Computed values

formula  symmetry  case  method  cell volume per atom [Å³ per atom]
InGa6As6Sb  R3m, No. 160  at 2 GPa  GFN1-xTB (tight binding)  24.1
TaNb3Ni8Cu4  Fmm2, No. 42  at 2.5 GPa  DFT (PBEsol)  12.1
La2Ag2AlInGa4  Pmm2, No. 25  -  HSE06 hybrid DFT  21.6
Li10GeP2S12  P4_2mc, No. 105  -  DFT (PBEsol)  18.8